* adsorbed SOCl2 on amorphous SiO2 at an OH coverage of 4.1 groups per nm², molecular adsorbate, areal density 0.69 nm⁻²: r²SCAN+rVV10 (remark: one small patch, and a learned potential made the glass; the surface is metastable, as it has a lower form) deformation energy of the surface 0.05 eV, deformation energy of the adsorbate 0.01 eV, interaction energy of the deformed adsorbate and surface -0.76 eV, nonlocal dispersion term of the adsorption energy -0.32 eV, zero-point energy change on adsorption 0.02 eV, highest harmonic wavenumber of the adsorbate 1211 cm-1
* O2/β-Si3N4(0001) (clean surface), molecular adsorbate, areal density 0.67 nm⁻²: r²SCAN+rVV10 (remark: the surface is metastable, as it has a lower form; at best metastable, as a reacted form is lower in r2SCAN+rVV10) deformation energy of the surface 1.35 eV, deformation energy of the adsorbate 1.75 eV, interaction energy of the deformed adsorbate and surface -4.36 eV, nonlocal dispersion term of the adsorption energy -0.15 eV, zero-point energy change on adsorption 0.07 eV, highest harmonic wavenumber of the adsorbate 1010 cm-1
* adsorbed H2S on amorphous HfO2 at an OH coverage of 6.7 groups per nm², molecular adsorbate, areal density 0.84 nm⁻²: r²SCAN+rVV10 (remark: one small patch, and a learned potential made the glass) deformation energy of the surface 0.10 eV, deformation energy of the adsorbate 0.00 eV, interaction energy of the deformed adsorbate and surface -0.73 eV, nonlocal dispersion term of the adsorption energy -0.23 eV, zero-point energy change on adsorption 0.07 eV, highest harmonic wavenumber of the adsorbate 2672 cm-1
* atomic Br on the mono-Cl Si(100) 2×1 dimer surface, adsorbate surface density 0.85 × 10¹⁸ m⁻²: r²SCAN+rVV10 (remark: a bond of the surface opens) deformation energy of the surface 2.13 eV, interaction energy of the deformed adsorbate and surface -3.14 eV, nonlocal dispersion term of the adsorption energy -0.24 eV, zero-point energy change on adsorption 0.02 eV, highest harmonic wavenumber of the adsorbate 437 cm-1
* Zr(OEt)4 adsorbed on hydroxylated α-Al2O3(0001), with 15.3 bridging OH per nm², molecular adsorbate, areal density 0.73 nm⁻²: r²SCAN+rVV10 deformation energy of the surface 0.47 eV, deformation energy of the adsorbate 0.69 eV, interaction energy of the deformed adsorbate and surface -3.12 eV, nonlocal dispersion term of the adsorption energy -0.80 eV
* N2H4 adsorbed on TiN(111), with a full layer of O in the places of the next N, coverage 1.08 per nm², intact: r²SCAN+rVV10 (remark: an idealized termination) deformation energy of the surface 0.64 eV, deformation energy of the adsorbate 0.15 eV, interaction energy of the deformed adsorbate and surface -1.78 eV, nonlocal dispersion term of the adsorption energy -0.21 eV, zero-point energy change on adsorption 0.11 eV, highest harmonic wavenumber of the adsorbate 3524 cm-1
* SiMe3F adsorbed on bare Cu(111), molecular adsorbate, areal density 1.14 nm⁻²: r²SCAN+rVV10 deformation energy of the surface 0.01 eV, deformation energy of the adsorbate 0.02 eV, interaction energy of the deformed adsorbate and surface -0.51 eV, nonlocal dispersion term of the adsorption energy -0.34 eV
* HF/Ru(10-10), clean surface, molecular adsorbate, areal density 1.09 nm⁻²: r²SCAN+rVV10 deformation energy of the surface 0.01 eV, deformation energy of the adsorbate 0.03 eV, interaction energy of the deformed adsorbate and surface -0.52 eV, nonlocal dispersion term of the adsorption energy -0.11 eV, zero-point energy change on adsorption 0.03 eV, highest harmonic wavenumber of the adsorbate 3462 cm-1
* InMe3 adsorbed on Ge(100)-(2×1), with one OH and one H on each dimer, and every OH on the same side of the row, coverage 0.78 per nm², intact: r²SCAN+rVV10 (remark: at best metastable, as a reacted form is lower in r2SCAN+rVV10) deformation energy of the surface 0.10 eV, deformation energy of the adsorbate 0.09 eV, interaction energy of the deformed adsorbate and surface -1.27 eV, nonlocal dispersion term of the adsorption energy -0.37 eV
* CF adsorbed on bare Rh(111), coverage 1.01 per nm², intact: r²SCAN+rVV10 deformation energy of the surface 0.17 eV, deformation energy of the adsorbate 0.04 eV, interaction energy of the deformed adsorbate and surface -5.70 eV, nonlocal dispersion term of the adsorption energy -0.18 eV, zero-point energy change on adsorption 0.09 eV, highest harmonic wavenumber of the adsorbate 1157 cm-1
* SiHMe3 adsorbed on a free monolayer of MoS2, coverage 0.72 per nm², intact: r²SCAN+rVV10 deformation energy of the surface 0.00 eV, deformation energy of the adsorbate 0.00 eV, interaction energy of the deformed adsorbate and surface -0.32 eV, nonlocal dispersion term of the adsorption energy -0.26 eV
* Ir(acac)3 adsorbed on bare Ir(111), coverage 0.63 per nm², intact: r²SCAN+rVV10 deformation energy of the surface 0.70 eV, deformation energy of the adsorbate 6.86 eV, interaction energy of the deformed adsorbate and surface -10.19 eV, nonlocal dispersion term of the adsorption energy -1.87 eV